compound  space group  case  theory  remark  result
the gas-phase reaction Sb(OtBu)3 → Sb(OH)(OtBu)2 + Me2C=CH2  -  -  ωB97M(2)//PBE0-D3(BJ)  not checked against measurements  reaction enthalpy at 298 K 63.2 kJ/mol
an isolated pair of neutral Al and Si atoms  -  lowest electronic state found, spin-unrestricted  scalar-relativistic r2SCAN  -  expectation value of S² (0.9 Å apart) 0.77; expectation value of S² (1 Å apart) 0.77; expectation value of S² (1.1 Å apart) 0.77; expectation value of S² (1.2 Å apart) 0.77; expectation value of S² (1.3 Å apart) 0.77; expectation value of S² (1.4 Å apart) 0.77
gas-phase reaction Pb(NEtMe)2 → Pb(NEtMe) + NEtMe  -  -  PBE0-D3(BJ)  not checked against measurements  bond dissociation enthalpy at 298 K 178.9 kJ/mol; reaction entropy at 298 K and 1 bar 195 J/(mol K)
sinoite (disilicon dinitride oxide)  -  complex of carbon replacing nitrogen and carbon replacing nitrogen, charge +1, spin 1/2, about C1 symmetry, nucleus: Si with 1 O at 1.62 Å, 2 N at 1.71 to 1.72 Å and 1 C at 1.83 Å, 1.83 Å from the atom with the most spin  DD-PBE0 on HSE06 geometries  this charge is never the stable one; the isotropic part lacks core polarization  isotropic ²⁹Si hyperfine coupling a 28.4 MHz; axial ²⁹Si hyperfine coupling b (A∥ = a + 2b) -1.20 MHz
reaction SiO* → O* + Si* on Ru/Si-terminated CsCl-type RuSi(110)  -  -  harmonic transition-state theory on RPBE//rev-vdW-DF2  -  log10 of the backward rate constant in s⁻¹ (300 °C, per site at unit coverages) 9.3; log10 of the reaction probability per collision from the gas (300 °C) -0.5
monoclinic zirconium oxide  P21/c, #14  interstitial fluorine, M_tot = 1 μ_B at q = 0, M_tot = 0 μ_B at q = -1, metastable state at q = -1  HISS  the host also self-traps holes; from an extrapolated curve; such barriers missed their lab check, and real ones can be far lower  classical capture barrier from the configuration-coordinate curves (hole capture at charge -1) 0.05 eV
gaseous Sn(SiMe3)Cl3⁻  -  doublet, anion of: trichloro(trimethylsilyl)tin  ωB97X-D3(BJ)  -  Sn-Si distance 2.550 Å; Sn-Cl distance (center to ligand) 2.524 Å; smallest Cl-Sn-Cl angle 119 degrees; largest Cl-Sn-Cl angle 121 degrees; Cl-Sn-Si angle 94 degrees
gas-phase reaction e + Ru(O)H2 → Ru(O)H + H⁺ + 2e  -  -  PBE0-D3(BJ)//ωB97X-D3(BJ)  not checked against measurements  thermochemical threshold energy at 0 K 16.29 eV
Ni in place of one Ta atom 4.6 Å below the Ta(110) surface  -  -  rev-vdW-DF2  -  height of Ni above the clean surface's top atoms -4.61 Å; displacement of Ni from the lattice site 0.03 Å; distance from Ni to the nearest Ta 2.80 Å; Bader charge of Ni -0.80 e; largest displacement of a host atom 0.09 Å
amorphous SiO2 with 4.1 OH per nm²  -  bis(2,4-dimethylpentadienyl)ruthenium adsorbed on a full inhibitor layer of bis(dimethylamino)dimethylsilane (bound by SiMe2(NMe2)2 + H* → SiC4H12N* + C2H7N; 2.1 per nm²), 1.45 nm² cell  rev-vdW-DF2//r2SCAN+rVV10  not checked against measurements; one patch of a glass that a learned potential made; the slab has a lower form  molecular adsorption energy (negative if bound) -0.82 eV
H2S on the clean rutile TiO2(110) surface  -  adsorbed as the whole molecule, 0.87 per square nanometre  r2SCAN+rVV10  not checked against measurements; depends on the slab's thickness  adsorption energy (negative if bound) -0.82 eV
gaseous HfMe  -  -  PBE0-D3(BJ)  spin-orbit coupling is treated only roughly  Hf-C distance (centre to ligand) 2.134 Å; intrinsic atomic orbital charge on the central Hf 0.34 e; Bader charge on the central Hf 0.55 e
amorphous InGaZnO_x (In/Ga/Zn molar ratio 2/1/2)  -  Zn atom (with a share of the trapped electrons; neighbours O at 1.94, 1.99 and 2.17 Å; nearest metal In at 2.54 Å; 3.84 Å from the defect) at interstitial H (charge -1; as a hydroxyl; nearest metals Zn at 2.4 Å, In at 2.5 Å, Zn at 2.7 Å, Zn at 2.7 Å and In at 2.9 Å)  r2SCAN  not checked against measurements; a learned potential made the glass; metals trap two of the electrons, and in HSE06 such forms are almost never as stable as charge +1; includes a lasting rearrangement of the glass; without the cell's charged background, about 0.2 eV higher per unit of positive charge; with the core hole its sign may differ  initial-state Zn 1s binding-energy shift (relative to its element's mean in the defect-free film) 0.58 eV; initial-state Zn 1s binding-energy shift (relative to the same atom without the defect) 0.56 eV
clean (110) facet of W  -  reaction Hf(NMe2)4 → C8H23HfN4* + H* (by C-H scission; Hf(NMe2)4 = tetrakis(dimethylamido)hafnium) at a full inhibitor layer of methoxytrimethylsilane (bound by SiMe3(OMe) → SiC4H11O* + ½ H2; 2.7 per nm²), less one molecule per cell,, 1.48 nm² supercell  rev-vdW-DF2//r2SCAN+rVV10  not checked against measurements  transition-state energy (relative to the separated reactants) -0.22 eV; shift of the transition-state energy by the inhibitor (inhibited less uninhibited surface, each at its best site) 2.82 eV; reaction energy (from the separated reactants to the adsorbed products) -1.41 eV
a-HfO2 slab with 6.7 surface OH per nm²  -  reaction MeSH → SMe* + H* (by S-H scission; MeSH = methanethiol), 1.19 nm² supercell  r2SCAN+rVV10  this method missed its lab check on barriers; one patch of a glass that a learned potential made; other bonds change too  activation barrier (from the adsorbed state) 0.36 eV; transition-state energy (relative to the separated reactants) -0.50 eV
Y,Nb-codoped polar orthorhombic HfO2 (Pca2₁) with 6.25% Y and 6.25% Nb on the cation sites  -  stress-free, one Hf28Y2Nb2O64 SQS, most favourable unconstrained ferroelectric reversal path identified in a cell of 32 f.u.  HSE06 on r2SCAN+rVV10 geometries  -  calculated band gap (at the transition state) 4.6 eV